Relaxed structures from a DFT study of an O vacancy near the interface of HfO2 on Ga-terminated GaAs(001)

They can include metastable forms and reference structures, such as a clean host or a free molecule. Learned potentials proposed many of the starting structures, and made any amorphous part.

A reaction's end (As40Ga48H3Hf38O86, charge +1), relaxed in r2SCAN:
215
Lattice="11.3358 0 0 0 11.3358 0 0.2078 -0.655 27.7449" pbc="T T T"
Ga 8.301 0.364 0.24
Ga 3.37 10.862 0.223
Ga 5.508 8.317 0.253
Ga 5.917 2.689 0.445
Ga 11.065 3.046 0.386
Ga 2.519 5.536 0.47
Ga 0.406 8.162 0.587
Ga 8.687 5.587 0.779
As 7.189 9.782 1.542
As 4.346 1.29 1.663
As 9.933 1.372 1.755
As 4.207 6.881 1.76
As 1.669 9.83 1.768
As 1.345 4.065 1.907
As 7.154 4.16 1.942
As 10.123 7.046 2.015
Ga 0.118 11.25 3.102
Ga 5.797 11.182 3.084
Ga 2.92 2.664 3.171
Ga 5.696 5.603 3.24
Ga 8.588 8.532 3.183
Ga 8.584 2.725 3.296
Ga 2.907 8.347 3.255
Ga 0.099 5.557 3.402
As 1.49 1.291 4.597
As 7.147 1.27 4.612
As 4.306 4.133 4.613
As 7.163 7.046 4.583
As 4.357 9.816 4.577
As 10.036 9.885 4.606
As 9.97 4.139 4.721
As 1.534 6.983 4.736
Ga 2.913 -0.13 6.013
Ga 8.597 -0.075 6.05
Ga 5.75 2.723 6.022
Ga 5.755 8.428 6.027
Ga 0.093 2.709 6.055
Ga 2.947 5.55 6.1
Ga 8.536 5.605 6.052
Ga 0.073 8.43 6.062
As 4.324 1.308 7.421
As 7.16 9.839 7.444
As 10.008 1.327 7.49
As 1.504 4.124 7.458
As 7.143 4.167 7.479
As 4.362 7.008 7.479
As 9.978 7.003 7.454
As 1.496 9.83 7.492
Ga 0.068 5.547 8.833
Ga 5.729 -0.088 8.859
Ga 11.401 -0.096 8.921
Ga 2.947 2.731 8.851
Ga 8.596 2.761 8.897
Ga 5.751 5.602 8.921
Ga 2.924 8.405 8.906
Ga 8.561 8.427 8.852
As 1.549 1.338 10.278
As 7.141 1.332 10.271
As 4.309 4.164 10.3
As 10.022 4.182 10.331
As 1.494 6.918 10.253
As 7.176 7.049 10.32
As 9.927 9.823 10.299
As 4.338 9.851 10.331
Ga 11.365 8.319 11.584
Ga 2.902 -0.067 11.749
Ga 8.467 -0.107 11.742
Ga 0.181 2.759 11.69
Ga 5.753 2.764 11.681
Ga 8.613 5.654 11.715
Ga 2.877 5.536 11.755
Ga 5.768 8.464 11.767
As 10.086 1.29 12.973
As 1.41 9.731 12.956
As 7.174 4.249 13.089
As 4.337 6.999 13.085
As 4.337 1.417 13.155
As 9.957 7.073 13.197
As 1.498 4.124 13.297
As 7.052 9.877 13.33
Ga 8.591 2.667 14.212
Ga 10.837 10.628 14.177
Ga 2.765 8.301 14.38
Ga 5.631 5.51 14.498
Ga 0.236 5.816 14.535
Ga 5.962 0.382 14.638
Ga 3.273 3.031 14.654
Ga 8.844 8.836 14.656
O 7.521 1.353 14.897
O 1.613 6.979 15.129
O 4.374 4.378 15.341
H 11.118 8.131 15.479
H 3.341 9.21 15.499
O 0.37 -0.173 15.768
O 8.973 3.044 16.034
O 3.066 2.082 16.186
O 6.071 6.069 16.216
O 10.937 5.599 16.337
O 8.412 7.99 16.343
O 5.751 0.903 16.445
O 11.087 8.312 16.426
O 5.572 9.133 16.789
Hf 1.57 0.948 16.948
Hf 7.728 1.559 16.988
O 0.701 2.807 17.038
O 3.241 -0.192 17.09
O 8.605 -0.147 17.094
Hf 10.325 10.307 17.084
Hf 1.604 6.995 17.193
O 3.637 7.201 17.177
Hf 10.348 3.831 17.286
Hf 4.324 5.198 17.289
Hf 6.407 7.574 17.524
O 2.261 5.098 17.599
Hf 9.764 7.244 17.783
O 1.847 8.937 17.837
Hf 3.889 9.413 17.832
Hf 4.476 1.381 17.923
O 11.265 0.37 18.177
O 4.079 3.439 18.318
O 9.24 5.323 18.343
O 6.479 1.951 18.645
O 9.103 2.385 18.557
O 5.429 6.01 18.745
O 10.346 9.117 18.677
O 0.248 6.957 18.765
O 2.39 1.512 18.893
Hf 1.973 3.542 18.854
O 7.991 7.736 18.856
O 4.857 -0.266 19.064
O 11.245 3.802 19.188
O 5.073 8.413 19.319
Hf 0.955 8.933 19.674
Hf 10.594 1.177 19.907
O 2.54 7.284 20.056
O 2.724 10.05 20.097
Hf 9.608 4.684 20.221
Hf 7.623 2.117 20.288
O 8.821 0.456 20.397
Hf 4.546 6.721 20.54
O 2.287 4.569 20.568
O 0.227 10.742 20.633
O 7.704 4.102 20.842
Hf 7.94 8.031 20.81
Hf 4.868 9.953 20.787
O 0.81 1.88 21.091
O 9.725 2.74 21.115
O 9.263 6.518 21.118
Hf 2.287 0.407 21.183
O 6.787 9.686 21.227
O 5.047 4.741 21.311
O 6.466 6.797 21.352
O 11.16 5.077 21.534
Hf 1.461 6.363 21.527
O 0.466 8.157 21.508
O 9.258 9.378 21.594
O 3.494 2.157 21.69
O 6.719 1.139 21.791
O 4.393 8.328 21.94
O 4.171 -0.09 22.121
Hf 3.413 4.034 22.234
Hf 8.071 -0.396 22.251
O 3.246 6.197 22.44
Hf 11.268 3.13 22.484
Hf 6.688 4.942 22.46
Hf 11.061 9.843 22.623
O 1.613 10.727 22.762
O 9.898 0.17 23.141
Hf 10.031 6.314 23.104
O 1.649 3.894 23.228
Hf 4.736 1.444 23.391
O 7.976 6.253 23.357
O 0.684 6.425 23.537
O 6.38 3.037 23.563
O 9.908 4.247 23.555
O 10.099 8.323 23.727
Hf 4.149 7.629 23.857
O 0.357 1.953 24.027
O 7.625 10.246 24.043
O 5.563 5.623 24.058
O 3.923 3.39 24.194
O 4.35 9.768 24.417
O 2.995 1.091 24.487
O 2.298 8.289 24.54
O 6.024 7.983 24.58
Hf 2.416 10.372 24.72
O 5.904 0.706 24.848
O 11.497 10.217 24.776
Hf 1.936 2.908 25.092
Hf 10.562 0.705 25.157
O 3.345 6.127 25.238
O 9.15 2.157 25.302
Hf 7.138 2.352 25.343
O 9.634 6.291 25.299
Hf 7.395 6.53 25.31
Hf 6.163 9.847 25.295
Hf 1.398 6.558 25.436
O 7.761 4.391 25.52
Hf 9.855 4.253 25.59
O 0.616 4.558 25.579
Hf 9.904 8.786 25.637
Hf 4.752 4.696 25.705
O 7.984 8.36 26.116
O 0.517 1.784 26.463
O 9.563 10.672 26.462
O 5.731 3.066 26.647
O 11.433 7.919 26.559
O 2.481 10.626 26.628
O 3.09 3.868 26.657
O 5.852 6.229 26.707
O 7.317 0.941 27.209
O 5.076 9.257 27.17
H 8.246 5.91 27.479
O 1.763 6.289 27.527
O 10.033 3.728 27.586

A reaction's end (As40Ga48H3Hf38O86, charge +1), relaxed in r2SCAN:
215
Lattice="11.3358 0 0 0 11.3358 0 0.2078 -0.655 27.7449" pbc="T T T"
Ga 8.306 0.369 0.243
Ga 5.524 8.318 0.246
Ga 3.375 10.864 0.215
Ga 5.921 2.687 0.44
Ga 11.069 3.056 0.38
Ga 2.525 5.542 0.465
Ga 0.406 8.165 0.587
Ga 8.691 5.588 0.77
As 7.2 9.782 1.544
As 4.353 1.289 1.661
As 9.944 1.378 1.753
As 4.219 6.884 1.754
As 1.677 9.832 1.763
As 1.353 4.068 1.903
As 7.162 4.158 1.937
As 10.128 7.043 2.013
Ga 5.808 11.182 3.078
Ga 0.133 11.255 3.093
Ga 2.929 2.665 3.164
Ga 5.707 5.603 3.23
Ga 2.919 8.349 3.246
Ga 8.598 8.53 3.181
Ga 8.595 2.728 3.29
Ga 0.109 5.558 3.396
As 1.505 1.291 4.595
As 7.162 1.269 4.606
As 4.318 4.132 4.606
As 7.173 7.041 4.582
As 4.369 9.815 4.573
As 10.055 9.886 4.596
As 9.983 4.139 4.717
As 1.548 6.984 4.728
Ga 2.932 -0.129 6.008
Ga 8.617 -0.077 6.035
Ga 0.109 2.711 6.048
Ga 5.766 2.723 6.011
Ga 8.548 5.6 6.048
Ga 5.765 8.425 6.021
Ga 2.96 5.551 6.087
Ga 0.092 8.434 6.051
As 4.349 1.308 7.416
As 9.992 7.007 7.439
As 7.182 9.838 7.429
As 10.025 1.324 7.482
As 1.52 4.128 7.451
As 7.16 4.156 7.478
As 4.374 7.001 7.475
As 1.519 9.827 7.488
Ga 5.768 -0.085 8.845
Ga 2.971 2.738 8.835
Ga 0.081 5.557 8.815
Ga 8.571 8.42 8.838
Ga 0.091 -0.091 8.907
Ga 8.611 2.745 8.896
Ga 5.764 5.592 8.911
Ga 2.943 8.4 8.906
As 1.576 1.345 10.259
As 7.173 1.311 10.296
As 4.335 4.155 10.299
As 10.031 4.19 10.306
As 1.5 6.915 10.253
As 7.186 7.044 10.308
As 4.39 9.844 10.307
As 9.94 9.826 10.277
Ga 0.22 2.8 11.649
Ga 11.359 8.334 11.563
Ga 2.977 -0.049 11.695
Ga 5.776 2.752 11.691
Ga 2.896 5.529 11.743
Ga 8.604 5.636 11.697
Ga 8.498 -0.153 11.766
Ga 5.798 8.458 11.772
As 10.085 1.358 12.92
As 1.51 9.709 12.862
As 7.168 4.258 13.109
As 4.336 7.01 13.066
As 4.381 1.387 13.164
As 9.984 7.025 13.167
As 1.518 4.126 13.274
As 7.105 9.822 13.382
Ga 11.179 10.894 14.053
Ga 8.589 2.686 14.236
Ga 2.786 8.312 14.398
Ga 5.574 5.508 14.5
Ga 0.268 5.84 14.517
Ga 3.269 2.999 14.639
Ga 5.992 0.338 14.676
Ga 8.697 8.436 14.717
H 9.892 9.887 14.658
O 7.55 1.332 14.884
O 1.618 7.01 15.088
O 4.298 4.392 15.319
H 3.344 9.276 15.467
O 0.509 -0.165 15.744
O 9.02 2.998 16.04
O 3.123 2.022 16.155
O 5.924 6.097 16.217
O 11.066 5.498 16.291
O 8.171 7.787 16.369
O 10.776 8.227 16.409
O 5.836 0.804 16.484
O 5.466 9.127 16.859
O 8.79 -0.246 16.954
Hf 1.654 0.932 17.005
Hf 7.84 1.447 16.979
Hf 10.52 10.185 17.05
O 0.756 2.773 17.098
Hf 1.427 7 17.141
O 3.308 -0.22 17.168
O 3.472 7.262 17.206
Hf 10.398 3.828 17.282
Hf 4.231 5.232 17.278
Hf 6.349 7.578 17.544
O 2.196 5.128 17.624
O 1.646 8.989 17.766
Hf 9.694 7.325 17.868
Hf 3.76 9.328 17.902
Hf 4.556 1.372 17.952
O 11.39 0.285 18.211
O 4.074 3.455 18.274
O 9.242 5.309 18.308
O 9.191 2.271 18.521
O 6.568 1.957 18.606
O 5.331 6.039 18.742
O 0.178 6.948 18.802
O 10.287 9.155 18.773
O 2.463 1.522 18.93
Hf 1.979 3.544 18.867
O 7.912 7.803 18.906
O 4.906 -0.156 19.199
O 11.255 3.847 19.184
O 5.026 8.434 19.363
Hf 0.9 8.931 19.693
Hf 10.596 1.133 19.873
O 2.718 10.046 20.02
O 2.503 7.323 20.067
Hf 9.616 4.71 20.199
Hf 7.657 2.11 20.289
O 8.828 0.432 20.413
O 2.294 4.592 20.572
Hf 4.51 6.733 20.563
O 0.227 10.726 20.667
O 7.713 4.107 20.829
Hf 4.882 9.972 20.809
Hf 7.921 8.039 20.863
Hf 2.296 0.408 21.146
O 0.81 1.875 21.056
O 9.728 2.739 21.071
O 9.265 6.533 21.1
O 5.041 4.737 21.311
O 6.774 9.686 21.309
O 6.436 6.796 21.356
O 11.155 5.081 21.537
Hf 1.451 6.369 21.534
O 0.429 8.148 21.53
O 9.247 9.385 21.638
O 3.484 2.161 21.695
O 6.739 1.154 21.79
O 4.367 8.338 21.964
O 4.144 -0.091 22.145
Hf 3.407 4.039 22.235
Hf 8.08 -0.381 22.283
Hf 6.684 4.939 22.445
O 3.242 6.201 22.442
Hf 11.26 3.121 22.459
Hf 11.067 9.85 22.64
O 1.624 10.73 22.751
O 9.912 0.191 23.147
Hf 10.035 6.318 23.097
O 1.636 3.894 23.215
O 7.977 6.265 23.334
Hf 4.708 1.447 23.398
O 9.906 4.244 23.542
O 0.684 6.421 23.543
O 6.366 3.045 23.563
O 10.106 8.321 23.746
Hf 4.155 7.638 23.866
O 0.348 1.968 24.024
O 5.569 5.634 24.056
O 7.669 10.276 24.097
O 3.911 3.402 24.196
O 4.353 9.771 24.435
O 2.985 1.101 24.5
O 2.295 8.294 24.544
O 6.043 8.002 24.564
Hf 2.416 10.379 24.713
O 5.896 0.709 24.842
O 11.502 10.228 24.78
Hf 1.923 2.924 25.088
Hf 10.562 0.712 25.156
O 3.346 6.13 25.241
O 9.142 2.158 25.302
Hf 7.131 2.353 25.332
O 9.625 6.283 25.29
Hf 7.396 6.533 25.294
Hf 6.17 9.857 25.304
Hf 1.398 6.569 25.436
O 7.757 4.394 25.508
Hf 9.852 4.251 25.575
O 0.614 4.566 25.58
Hf 9.896 8.795 25.646
Hf 4.754 4.7 25.699
O 7.984 8.353 26.131
O 0.519 1.795 26.459
O 9.578 10.679 26.477
O 5.733 3.067 26.645
O 11.424 7.918 26.564
O 2.482 10.627 26.626
O 3.094 3.874 26.658
O 5.856 6.237 26.698
O 7.312 0.93 27.207
O 5.089 9.263 27.173
H 8.242 5.91 27.48
O 1.768 6.297 27.53
O 10.035 3.732 27.578

A reaction's end (As40Ga48H3Hf38O86, charge +1), relaxed in r2SCAN:
215
Lattice="11.3358 0 0 0 11.3358 0 0.2078 -0.655 27.7449" pbc="T T T"
Ga 8.305 0.366 0.246
Ga 3.377 10.859 0.227
Ga 5.518 8.312 0.254
Ga 5.92 2.687 0.446
Ga 11.071 3.048 0.387
Ga 2.525 5.534 0.467
Ga 0.411 8.157 0.59
Ga 8.693 5.586 0.772
As 7.197 9.78 1.546
As 4.354 1.287 1.665
As 9.941 1.372 1.756
As 4.215 6.879 1.759
As 1.676 9.825 1.769
As 1.353 4.063 1.907
As 7.162 4.158 1.939
As 10.128 7.042 2.014
Ga 0.128 11.248 3.103
Ga 5.807 11.18 3.088
Ga 2.929 2.662 3.174
Ga 5.705 5.6 3.239
Ga 8.597 8.529 3.186
Ga 8.591 2.725 3.297
Ga 2.917 8.345 3.256
Ga 0.107 5.555 3.403
As 1.501 1.288 4.598
As 7.159 1.267 4.614
As 4.316 4.13 4.614
As 7.172 7.043 4.584
As 4.367 9.813 4.579
As 10.048 9.882 4.608
As 9.979 4.138 4.722
As 1.544 6.981 4.737
Ga 2.926 -0.131 6.017
Ga 5.762 2.722 6.025
Ga 5.766 8.426 6.029
Ga 8.61 -0.078 6.052
Ga 0.103 2.707 6.055
Ga 2.957 5.548 6.101
Ga 8.546 5.603 6.055
Ga 0.087 8.429 6.065
As 4.34 1.306 7.425
As 7.174 9.836 7.445
As 10.02 1.325 7.492
As 1.514 4.12 7.457
As 7.156 4.163 7.482
As 4.373 7.005 7.48
As 9.99 7.002 7.455
As 1.511 9.829 7.496
Ga 0.077 5.542 8.833
Ga 0.081 -0.094 8.926
Ga 5.749 -0.088 8.863
Ga 2.958 2.73 8.851
Ga 8.61 2.758 8.903
Ga 5.763 5.599 8.923
Ga 2.941 8.404 8.911
Ga 8.574 8.424 8.856
As 1.508 6.91 10.247
As 1.565 1.341 10.283
As 7.162 1.327 10.284
As 4.32 4.163 10.3
As 10.035 4.177 10.336
As 7.19 7.043 10.322
As 4.363 9.85 10.333
As 9.938 9.828 10.298
Ga 11.376 8.314 11.566
Ga 2.928 -0.066 11.745
Ga 0.204 2.768 11.702
Ga 5.761 2.76 11.68
Ga 8.62 5.643 11.721
Ga 8.489 -0.109 11.765
Ga 2.887 5.533 11.758
Ga 5.801 8.472 11.774
As 1.434 9.722 12.924
As 10.119 1.294 12.995
As 7.168 4.242 13.105
As 4.349 7.011 13.067
As 4.357 1.42 13.172
As 9.969 7.068 13.18
As 1.499 4.146 13.305
As 7.105 9.85 13.357
Ga 8.585 2.651 14.212
Ga 10.882 10.599 14.163
Ga 2.778 8.314 14.371
Ga 5.616 5.528 14.499
Ga 0.244 5.886 14.536
Ga 5.992 0.364 14.634
Ga 3.266 3.041 14.658
Ga 8.957 8.791 14.675
O 7.601 1.27 14.931
O 1.684 6.951 15.103
O 4.362 4.396 15.35
H 3.368 9.233 15.477
O 0.448 -0.256 15.756
O 8.908 3.077 16.049
O 3.072 2.062 16.179
O 6.02 6.137 16.212
O 10.972 5.552 16.322
O 8.373 8.112 16.401
O 5.794 0.905 16.46
O 11.012 8.2 16.458
O 5.59 9.216 16.888
Hf 1.577 0.923 16.956
Hf 7.742 1.584 17.003
O 0.693 2.77 17.03
Hf 10.474 10.089 17.03
H 7.826 10.327 17.007
O 8.528 -0.343 17.137
O 3.272 -0.188 17.122
Hf 1.508 7.055 17.144
O 3.574 7.288 17.213
Hf 10.36 3.834 17.26
Hf 4.269 5.255 17.277
O 2.222 5.144 17.581
Hf 6.382 7.599 17.559
Hf 9.776 7.25 17.802
O 1.745 9.007 17.817
Hf 4.479 1.403 17.925
Hf 3.834 9.403 17.889
O 11.267 0.283 18.144
O 4.06 3.47 18.283
O 9.223 5.29 18.322
O 9.15 2.24 18.49
O 6.516 2.017 18.617
O 5.381 6.036 18.745
Hf 1.964 3.566 18.821
O 0.238 6.936 18.813
O 10.312 9.108 18.759
O 2.389 1.528 18.887
O 7.966 7.734 18.878
O 4.881 -0.188 19.125
O 11.238 3.826 19.156
O 5.071 8.433 19.349
Hf 0.94 8.915 19.7
Hf 10.604 1.114 19.868
O 2.535 7.316 20.077
O 2.746 10.049 20.055
Hf 9.618 4.705 20.21
Hf 7.656 2.11 20.297
O 8.83 0.428 20.402
O 2.29 4.575 20.546
Hf 4.537 6.733 20.559
O 0.242 10.719 20.639
O 7.718 4.101 20.84
Hf 7.945 8.028 20.828
Hf 4.891 9.973 20.803
O 9.726 2.729 21.049
O 0.8 1.855 21.069
O 9.276 6.524 21.12
Hf 2.296 0.402 21.167
O 5.049 4.739 21.311
O 6.798 9.687 21.253
O 6.465 6.795 21.355
O 11.164 5.062 21.53
Hf 1.459 6.357 21.527
O 0.455 8.145 21.537
O 9.263 9.375 21.626
O 3.491 2.149 21.68
O 6.744 1.145 21.782
O 4.397 8.34 21.955
O 4.167 -0.091 22.141
Hf 3.406 4.027 22.212
Hf 8.087 -0.396 22.273
O 3.25 6.194 22.434
Hf 11.259 3.108 22.459
Hf 6.689 4.936 22.459
Hf 11.07 9.837 22.64
O 1.625 10.723 22.754
O 9.913 0.177 23.142
Hf 10.039 6.305 23.108
O 1.638 3.88 23.198
Hf 4.717 1.448 23.406
O 7.982 6.25 23.352
O 9.904 4.229 23.539
O 0.692 6.407 23.537
O 6.372 3.033 23.566
O 10.113 8.314 23.746
Hf 4.155 7.63 23.863
O 0.352 1.958 24.023
O 5.571 5.625 24.058
O 7.648 10.255 24.071
O 3.912 3.399 24.182
O 4.353 9.762 24.43
O 2.99 1.094 24.495
O 2.295 8.288 24.538
O 6.035 7.986 24.579
Hf 2.419 10.371 24.721
O 5.899 0.701 24.844
O 11.506 10.221 24.779
Hf 1.927 2.92 25.082
Hf 10.569 0.706 25.162
O 3.348 6.128 25.237
O 9.147 2.147 25.299
Hf 7.136 2.344 25.343
O 9.64 6.27 25.293
Hf 7.4 6.522 25.308
Hf 6.166 9.845 25.305
Hf 1.399 6.561 25.435
O 7.765 4.382 25.515
Hf 9.858 4.236 25.578
O 0.62 4.555 25.568
Hf 9.904 8.789 25.649
Hf 4.753 4.695 25.701
O 7.992 8.346 26.125
O 0.519 1.789 26.46
O 9.573 10.673 26.47
O 5.729 3.062 26.644
O 11.432 7.915 26.563
O 2.489 10.621 26.629
O 3.092 3.869 26.651
O 5.855 6.225 26.703
O 7.316 0.936 27.206
O 5.087 9.256 27.172
H 8.247 5.907 27.474
O 1.765 6.284 27.524
O 10.039 3.728 27.578

A reaction's end (As40Ga48H3Hf38O86, charge +1), relaxed in r2SCAN:
215
Lattice="11.3358 0 0 0 11.3358 0 0.2078 -0.655 27.7449" pbc="T T T"
Ga 8.307 0.37 0.237
Ga 5.52 8.324 0.248
Ga 3.375 10.871 0.211
Ga 5.927 2.694 0.448
Ga 11.068 3.052 0.376
Ga 2.519 5.548 0.472
Ga 0.408 8.175 0.582
Ga 8.698 5.591 0.775
As 7.203 9.788 1.543
As 4.358 1.293 1.661
As 9.947 1.378 1.751
As 4.221 6.889 1.758
As 1.684 9.838 1.763
As 1.352 4.069 1.905
As 7.169 4.166 1.943
As 10.135 7.051 2.011
Ga 0.144 -0.07 3.096
Ga 5.816 11.192 3.083
Ga 2.939 2.675 3.168
Ga 5.717 5.614 3.237
Ga 8.609 8.539 3.184
Ga 8.606 2.736 3.295
Ga 2.929 8.361 3.252
Ga 0.117 5.569 3.402
As 1.519 1.301 4.601
As 7.174 1.28 4.61
As 4.331 4.141 4.61
As 7.187 7.051 4.587
As 4.383 9.825 4.58
As 10.07 9.898 4.596
As 9.994 4.15 4.724
As 1.558 6.997 4.733
Ga 2.952 -0.113 6.02
Ga 8.636 -0.064 6.038
Ga 5.782 2.738 6.021
Ga 5.787 8.44 6.031
Ga 0.126 2.727 6.056
Ga 2.978 5.566 6.091
Ga 8.565 5.615 6.061
Ga 0.111 8.456 6.06
As 4.372 1.321 7.431
As 10.008 7.037 7.446
As 7.208 9.854 7.437
As 10.045 1.335 7.486
As 1.54 4.147 7.456
As 7.176 4.17 7.491
As 4.396 7.014 7.479
As 1.546 9.842 7.506
Ga 2.993 2.759 8.845
Ga 0.108 5.594 8.811
Ga 0.116 -0.069 8.922
Ga 5.799 -0.071 8.86
Ga 8.632 2.753 8.903
Ga 5.787 5.616 8.927
Ga 2.982 8.416 8.923
Ga 8.595 8.448 8.863
As 7.205 1.315 10.316
As 1.599 1.373 10.273
As 4.359 4.176 10.312
As 10.052 4.227 10.279
As 1.535 6.936 10.266
As 7.198 7.079 10.331
As 4.441 9.849 10.33
As 9.975 9.849 10.305
Ga 0.241 2.868 11.632
Ga 11.412 8.365 11.588
Ga 3.013 -0.039 11.685
Ga 5.804 2.768 11.696
Ga 8.627 5.654 11.682
Ga 8.544 -0.13 11.813
Ga 2.933 5.558 11.766
Ga 5.845 8.489 11.851
As 10.129 1.443 12.902
As 1.558 9.752 12.887
As 7.186 4.289 13.098
As 4.353 7.029 13.13
As 10.021 7.022 13.147
As 4.417 1.375 13.153
As 1.547 4.154 13.293
As 7.219 9.801 13.477
Ga 11.191 10.951 14.011
Ga 8.625 2.74 14.225
Ga 2.787 8.338 14.449
Ga 5.572 5.467 14.525
Ga 0.296 5.877 14.537
H 9.893 10.108 14.46
Ga 3.273 2.953 14.623
Ga 6.046 0.335 14.657
O 7.524 1.444 14.885
Ga 8.811 8.301 14.861
O 1.574 7.097 15.189
O 4.294 4.332 15.322
H 3.382 9.263 15.532
O 0.487 -0.122 15.738
O 9.043 3.063 16.04
O 3.109 2.019 16.171
O 10.308 8.451 16.155
O 11.083 5.582 16.334
O 5.932 5.923 16.276
O 8.043 7.491 16.369
O 5.824 0.826 16.46
O 5.505 9.05 16.83
O 8.68 -0.152 16.958
Hf 1.638 0.931 17.002
Hf 7.789 1.56 16.973
Hf 10.402 10.323 16.982
O 3.283 -0.245 17.13
O 0.755 2.782 17.13
Hf 1.572 6.88 17.232
O 3.589 7.145 17.221
Hf 10.414 3.87 17.293
Hf 4.281 5.089 17.321
Hf 6.31 7.463 17.556
O 2.242 5.022 17.684
O 1.711 8.9 17.723
Hf 9.638 7.352 17.805
Hf 4.54 1.309 17.936
Hf 3.813 9.317 17.851
O 11.336 0.343 18.193
O 4.076 3.348 18.35
O 9.247 5.336 18.319
O 9.148 2.342 18.54
O 6.526 1.942 18.624
O 10.313 9.182 18.645
O 0.153 6.994 18.711
O 5.353 5.927 18.794
Hf 1.967 3.462 18.947
O 7.912 7.802 18.896
O 2.448 1.441 18.954
O 4.903 -0.291 19.102
O 11.247 3.851 19.204
O 5.012 8.364 19.354
Hf 0.888 8.934 19.627
Hf 10.572 1.152 19.877
O 2.475 7.259 20.009
O 2.693 10.02 20.016
Hf 9.592 4.705 20.2
Hf 7.63 2.112 20.293
O 8.802 0.437 20.394
O 2.281 4.573 20.602
Hf 4.495 6.686 20.556
O 0.207 10.738 20.634
O 7.695 4.104 20.834
Hf 4.846 9.92 20.788
Hf 7.892 8.022 20.858
O 0.812 1.903 21.025
Hf 2.275 0.396 21.129
O 9.713 2.734 21.093
O 9.244 6.526 21.106
O 5.029 4.707 21.333
O 6.743 9.669 21.301
O 6.413 6.777 21.364
O 11.14 5.086 21.535
Hf 1.437 6.368 21.529
O 0.43 8.156 21.473
O 9.23 9.377 21.596
O 3.456 2.158 21.705
O 6.718 1.144 21.791
O 4.331 8.313 21.948
O 4.139 -0.094 22.092
Hf 8.059 -0.395 22.261
Hf 3.397 4.032 22.27
O 3.224 6.191 22.438
Hf 11.254 3.125 22.461
Hf 6.671 4.921 22.461
Hf 11.053 9.841 22.608
O 1.608 10.714 22.733
O 9.895 0.174 23.126
Hf 10.017 6.312 23.097
O 1.621 3.897 23.238
O 7.96 6.258 23.338
Hf 4.699 1.424 23.386
O 9.902 4.24 23.546
O 0.668 6.438 23.535
O 6.354 3.03 23.562
O 10.086 8.323 23.721
Hf 4.138 7.626 23.861
O 0.343 1.949 24.007
O 5.55 5.621 24.061
O 7.646 10.269 24.074
O 3.904 3.379 24.214
O 4.34 9.772 24.407
O 2.973 1.083 24.482
O 2.289 8.286 24.547
O 6.023 7.992 24.559
Hf 2.398 10.369 24.706
O 5.882 0.702 24.845
O 11.489 10.219 24.762
Hf 10.546 0.704 25.138
Hf 1.911 2.91 25.096
O 3.33 6.116 25.231
O 9.133 2.155 25.29
Hf 7.119 2.344 25.335
O 9.617 6.286 25.285
Hf 7.381 6.531 25.296
Hf 6.153 9.852 25.29
Hf 1.385 6.557 25.435
O 7.745 4.39 25.503
Hf 9.836 4.25 25.58
O 0.6 4.561 25.582
Hf 9.889 8.789 25.629
Hf 4.742 4.693 25.71
O 7.974 8.353 26.115
O 0.507 1.788 26.448
O 9.568 10.673 26.462
O 11.416 7.917 26.556
O 2.481 10.623 26.617
O 5.727 3.066 26.65
O 3.079 3.871 26.663
O 5.846 6.236 26.7
O 7.318 0.942 27.207
O 5.086 9.265 27.163
H 8.251 5.903 27.472
O 1.766 6.302 27.526
O 10.031 3.727 27.576
